First-principles data

| Crystal | Symmetry | Case | Functional | Result |
|---|---|---|---|---|
| ordered RuGe₀.₅Si₀.₅ | P2₁ | (010) biaxial strain, ε = +2.4% | DFT-r2SCAN | longest distance from Ru to its first shell of neighbours 2.996 Å; strain normal to the (010) plane -2.338 % |
| TiRu₆Si₅ | Cmmm | uniaxial strain ∥ [010]: +1% | DFT-r2SCAN | longest distance from Ru to its first shell of neighbours 3.029 Å; mean transverse strain -0.303 % |
| RuPt₂NiAl₄ | Cmmm | (010) biaxial strain, ε = +1% | DFT-r2SCAN | longest distance from Ru to its first shell of neighbours 3.101 Å; strain normal to the (010) plane -1.498 % |
| C8H7ClO2Ru | P-1 | +3% biaxial strain in the (001) plane | r²SCAN+D3(BJ) | longest distance from Ru to its first shell of neighbours 1.861 Å |
| La₈IrRuZn₆ | Cmmm | under an applied pressure of 3 GPa | DFT-r2SCAN | longest distance from Ru to its first shell of neighbours 3.117 Å; change in volume -4.490 % |
| RuWO5 | Amm2 | -0.75% biaxial strain in the (100) plane | DFT-r2SCAN | longest distance from Ru to its first shell of neighbours 2.104 Å; strain normal to the (100) plane 0.093 % |
| Tl₂RuCl₂Br₄ | C2/m | (010) biaxial strain, ε = -1.5% | DFT-r2SCAN | longest distance from Ru to its first shell of neighbours 2.510 Å; strain normal to the (010) plane 1.705 % |
| WMoRuCo₅ | C2 | uniaxial strain ∥ [010]: -2.4% | DFT-r2SCAN | longest distance from Ru to its first shell of neighbours 2.607 Å; mean transverse strain 0.653 % |
| RuCo₃Si₈ | Cmmm | under an applied pressure of 12 GPa | DFT-r2SCAN | longest distance from Ru to its first shell of neighbours 2.389 Å; change in volume -5.296 % |
| RuO₄ | C2/c | under an applied pressure of 1 GPa | HSE06+D3 | longest distance from Ru to its first shell of neighbours 1.669 Å; change in volume -7.522 % |
| WMoRu₅Ag | Amm2 | (001) biaxial strain, ε = +0.8% | DFT-r2SCAN | longest distance from Ru to its first shell of neighbours 2.838 Å; strain normal to the (001) plane -0.655 % |
| Eu₂Co₃RuSi₄ | C222 | - | DFT-PBEsol | longest distance from Ru to its first shell of neighbours 2.325 Å |
| Ru₇Al₃ | C2/m | under an applied pressure of 4 GPa | DFT-r2SCAN | longest distance from Ru to its first shell of neighbours 3.091 Å; change in volume -1.506 % |
| NiRu₃Co₂ | Amm2 | - | DFT-r2SCAN | longest distance from Ru to its first shell of neighbours 2.679 Å |
| CrRu₂ | C2/m | (001) biaxial strain, ε = -2.4% | DFT-r2SCAN | longest distance from Ru to its first shell of neighbours 2.701 Å; strain normal to the (001) plane 1.985 % |
| YRuIr | Imma | (001) biaxial strain, ε = -2.4% | DFT-r2SCAN | longest distance from Ru to its first shell of neighbours 2.689 Å; strain normal to the (001) plane 3.363 % |
| TiRuSi | Pnma | uniaxial strain ∥ [010]: +1% | DFT-r2SCAN | longest distance from Ru to its first shell of neighbours 2.409 Å; mean transverse strain -0.340 % |
| Nb3Mo2Ru | Cmmm | -0.75% biaxial strain in the (001) plane | DFT-r2SCAN | longest distance from Ru to its first shell of neighbours 2.776 Å; strain normal to the (001) plane 0.497 % |
| Ca₂RuCoSn₄ | Amm2 | (001) biaxial strain, ε = +0.5% | DFT-r2SCAN | longest distance from Ru to its first shell of neighbours 3.253 Å; strain normal to the (001) plane -0.359 % |
| Ta₂Ru | C2/m | uniaxial strain ∥ [100]: -1.2% | DFT-r2SCAN | longest distance from Ru to its first shell of neighbours 3.294 Å; mean transverse strain 0.375 % |
| Ti₄Mn₃Ru | Pmmm | (001) biaxial strain, ε = -1.6% | DFT-PBEsol | longest distance from Ru to its first shell of neighbours 2.628 Å; strain normal to the (001) plane 1.623 % |
| Ti₃Nb₂Ru₃ | Cmmm | - | DFT-r2SCAN | longest distance from Ru to its first shell of neighbours 2.742 Å |
| SrRuO₃ | Imma | - | DFT-r2SCAN | longest distance from Ru to its first shell of neighbours 1.992 Å |
| La₄Ru₄AlGa | C2 | (100) biaxial strain, ε = -2.4% | DFT-r2SCAN | longest distance from Ru to its first shell of neighbours 3.254 Å; strain normal to the (100) plane 3.158 % |